First-principles data

r2SCAN meta-GGA run on MoNi3Pt (P-1) finished: average Bader charge of Mo = 0.77 e, average Bader charge of Ni = 0.00 e, average Bader charge of Pt = -0.76 e
r2SCAN meta-GGA run on V3Bi2S6 (P63/mcm) finished: average Bader charge of Bi = 0.52 e, average Bader charge of V = 1.47 e, average Bader charge of S = -0.91 e
r2SCAN meta-GGA run on TaAs (I41md) finished: average Bader charge of Ta = 1.21 e, average Bader charge of As = -1.21 e
r2SCAN meta-GGA run on MgCa2Sr3 (Cmmm) finished: average Bader charge of Sr = 0.97 e, average Bader charge of Ca = -0.47 e, average Bader charge of Mg = -1.99 e
r2SCAN meta-GGA run on HfCoIn (Cmcm) finished: average Bader charge of Hf = 1.44 e, average Bader charge of Co = -1.20 e, average Bader charge of In = -0.24 e
r2SCAN+rVV10 run on Ce2KSe4 (Imma) finished: average Bader charge of K = 0.80 e, average Bader charge of Ce = 1.86 e, average Bader charge of Se = -1.13 e
r2SCAN+rVV10 run on Mo3WTe6Se2 (P3m1) finished: average Bader charge of W = 0.71 e, average Bader charge of Mo = 0.81 e, average Bader charge of Te = -0.33 e, average Bader charge of Se = -0.57 e
r2SCAN+rVV10 run on Nb4PdCo2Se12 (C2/m) finished: average Bader charge of Co = 0.25 e, average Bader charge of Pd = 0.10 e, average Bader charge of Nb = 1.62 e, average Bader charge of Se = -0.59 e